DFT results

| Formula | Space group | Theory | Bulk modulus [GPa] |
|---|---|---|---|
| HfNi6Sn | P4/mmm, no. 123 | DFT-r2SCAN | 192 |